Computed values

Q: What does r2SCAN give for monoclinic ZnMo₂O₇ [P2₁]?
A: The field gradient Vzz (Zn) is 6.41 ×10²¹ V/m², the field gradient's asymmetry (Zn) is 0.94, the quadrupole coupling size (Zn) is 18.9 MHz and the highest NQR line (Zn) is 5.05 MHz.

Task: estimate the r2SCAN+U+rVV10 result for orthorhombic MoBr₂Cl [Pmmn].
Answer: energy above hull 38 meV/atom and density 4.23 g/cm³

Task: estimate the r2SCAN result for tetragonal V₄WRu₅ [P4/mmm].
Answer: bulk modulus 272 GPa

Task: estimate the r2SCAN result for tetragonal TiNb₄Rh₅ [P4/mmm].
Answer: mean Bader basin volume (Ti) 8.8 Å³, mean Bader basin volume (Nb) 13.8 Å³ and mean Bader basin volume (Rh) 18.1 Å³

Q: What does r2SCAN give for tetragonal SrAuZn₂Ge [I4mm]?
A: The quadrupole coupling size (Zn) is 4.78 MHz, the highest NQR line (Zn) is 1.41 MHz, the field gradient Vzz (Ge) is 6.61 ×10²¹ V/m², the field gradient's asymmetry (Ge) is 0.00, the quadrupole coupling size (Ge) is 31.3 MHz and the highest NQR line (Ge) is 5.22 MHz.

Task: estimate the r2SCAN result for rhombohedral Nb₂Cr₃Mn [R-3m].
Answer: site moments (Nb) -0.20 μB and site moments (Mn) 2.53 μB

Task: estimate the r2SCAN result for tetragonal MgNi₉Ge₂ [P4/mmm].
Answer: nearest neighbours (Ni–Ge) 2.47 Å, nearest neighbours (Ni–Ni) 2.48 Å and nearest neighbours (Mg–Ni) 2.52 Å

Task: estimate the r2SCAN+rVV10 result for triclinic C₂₂H₂₄CoN₄O₈ [P-1].
Answer: elastic constant (C44) 19.3 GPa, elastic constant (C55) 4.3 GPa, elastic constant (C66) 4.0 GPa, elastic constant (C14) 2.6 GPa, elastic constant (C15) -1.4 GPa and elastic constant (C16) -3.0 GPa

Q: What does r2SCAN + SOC give for tetragonal Nb₄FeSi [P4/mcc]?
A: The orbital moments (spins along c, Nb) is -0.003 μB, the orbital moments (spins along c, Fe) is 0.054 μB, the orbital moments (spins along a, Nb) is 0.002 μB and the orbital moments (spins along a, Fe) is 0.038 μB.

Q: What does r2SCAN+rVV10 give for monoclinic RbCdNpTe₃ [P2₁/m]?
A: The electrons per atom (filled shells, Rb 4p) is 6.0, the band centre from the valence band top (filled shells, Rb 4p) is -11.76 eV, the electrons per atom (filled shells, Cd 4d) is 10, the band centre from the valence band top (filled shells, Cd 4d) is -9.34 eV, the electrons per atom (filled shells, Np 6d) is 2.0 and the electrons per atom (filled shells, Np 5f) is 4.2.

Q: What does HSE06 give for orthorhombic Ba₂HoInS₅ [Cmc2₁] (remark: 4f levels left out)?
A: The calculated least direct gap is 2.73 eV.

Task: estimate the r2SCAN result for tetragonal BaLaZn₂ [P4/mmm].
Answer: width of hyperbolic range 0.00 eV and mean interband ε2 from 800 to 2500 nm 29

Q: What does r2SCAN+rVV10 give for monoclinic Cs₂RbHoCl₆ [P2₁/c]?
A: The hole mass (along b) is 10 m_e and the hole mass (at 2° from a) is 21 m_e.

Q: What does r2SCAN give for cubic LiGaCr₄Se₈ [F-43m]?
A: The gap slope with pressure is -10.1 meV/GPa, the calculated gap slope with log volume is 0.66 eV, the calculated least direct gap slope with log volume is 0.86 eV, the log moment slope with log volume is 0.47 and the hydrostatic bulk modulus is 65.5 GPa.

Task: estimate the r2SCAN+rVV10 result for wurtzite CdSe [P63mc].
Answer: gap slope with pressure 43.1 meV/GPa, calculated gap slope with log volume -2.33 eV, calculated least direct gap slope with log volume -2.33 eV and hydrostatic bulk modulus 53.9 GPa
Experiment gives it a pressure slope of the gap of 50 meV/GPa and a bulk modulus of 53 GPa.

Q: What does r2SCAN give for trigonal Sc₄CSb₂N [P-3m1]?
A: The permittivity at 633 nm (ε1) is -1.8 and the permittivity at 633 nm (ε2) is 11.

Task: estimate the r2SCAN+rVV10 shifted to the HSE06 gap result for monoclinic C₄H₁₁NO₂ [P2₁/c].
Answer: onset of direct absorption at 1 per μm 7.51 eV, calculated onset above band gap 0.63 eV, onset of direct absorption at 10 per μm 7.83 eV, direct absorption at 589 nm 0.00 per μm and efficiency of an ideal solar cell 0.5 μm thick by direct absorption 0.0 %

Q: What does r2SCAN+U give for trigonal KMgNiAtO₆ [P312]?
A: The energy above hull is 84 meV/atom, the density is 4.46 g/cm³ and the formation energy with spin-orbit coupling is -1.246 eV/atom.

Q: What does r2SCAN+rVV10 give for monoclinic CsGeBr₂F [Cm]?
A: The volume is 31.3 Å³/atom.

Q: What does r2SCAN give for tetragonal Ca₅Pd₄Ag [P4/mmm]?
A: The bulk modulus is 56 GPa.

Task: estimate the r2SCAN result for Ti3Ga2Al [C2/c].
Answer: unscreened plasma energy of free electrons 2.27 eV, least unscreened plasma energy over polarisations 1.97 eV, lowest plasmon 16.72 eV, sunlight absorbed by an opaque piece 45 %, daylight through a 10 nm film 21 % and width of hyperbolic range 0.00 eV

Task: estimate the r2SCAN result for monoclinic La₃Pd₂Sn₄ [C2/m].
Answer: calculated band gap with spin-orbit coupling 0.00 eV

Task: estimate the r2SCAN result for Fe2Al [P-3m1].
Answer: bulk modulus 155 GPa

Q: What does r2SCAN give for Zr3CuAl3Si2 [P-62m]?
A: The shear modulus is 81.4 GPa, the Young's modulus is 204 GPa, the Poisson ratio is 0.25, the density is 5.28 g/cm³, the hydrostatic bulk modulus is 136 GPa and the universal anisotropy index is 0.37.

Task: estimate the r2SCAN+U result for rhombohedral SrPb₂NpO₆ [R3].
Answer: formation energy -2.38 eV/atom

Task: estimate the r2SCAN+rVV10 result for sulphotsumoite (Bi₃Te₂S).
Answer: electrons per atom (filled shells, Bi 6s) 1.9, band centre from the Fermi level (filled shells, Bi 6s) -11.30 eV, electrons per atom (filled shells, Bi 6p) 2.7, electrons per atom (filled shells, Te 5s) 1.9, band centre from the Fermi level (filled shells, Te 5s) -11.60 eV and electrons per atom (filled shells, Te 5p) 4.4

Task: estimate the r2SCAN result for Y2Ni4Ga3Sn [P-4m2].
Answer: states at Fermi level with spin-orbit coupling 0.60 per eV per atom

Task: estimate the r2SCAN result for rhombohedral Mg₂Pd₄AuBi [R-3m].
Answer: electrons per atom (filled shells, Pd 4d) 9.5, band centre from the Fermi level (filled shells, Pd 4d) -2.86 eV, electrons per atom (filled shells, Au 5d) 9.8, band centre from the Fermi level (filled shells, Au 5d) -4.35 eV, electrons per atom (filled shells, Bi 6s) 1.7 and band centre from the Fermi level (filled shells, Bi 6s) -11.45 eV

Task: estimate the r2SCAN + SOC result for rhombohedral Li₂Ga₃SbO₈ [R-3m].
Answer: valence spin splitting 0.00 meV, valence spin splitting coefficient α 0.00 eV Å, conduction spin splitting 0.00 meV and conduction spin splitting coefficient α 0.00 eV Å

Q: What does r2SCAN give for Sr2GaGe [P21/m]?
A: The states at the Fermi level per eV per atom of its element (Sr 4d) is 0.45, the states at the Fermi level per eV per atom of its element (Ga 4s) is 0.010, the states at the Fermi level per eV per atom of its element (Ga 4p) is 0.77, the states at the Fermi level per eV per atom of its element (Ge 4s) is 0.006 and the states at the Fermi level per eV per atom of its element (Ge 4p) is 0.27.

Q: What does GW (G₀W₀@r2SCAN) give for SrSnO2 [Pmmn]?
A: The calculated least direct gap is 2.46 eV, the quasiparticle weight at valence top is 0.73, the quasiparticle weight at conduction bottom is 0.75, the calculated band gap with spin-orbit coupling is 2.39 eV and the calculated least direct gap with spin-orbit coupling is 2.46 eV.

Task: estimate the HSE06 result for monoclinic AuSnF [C2].
Answer: calculated band gap with spin-orbit coupling 0.00 eV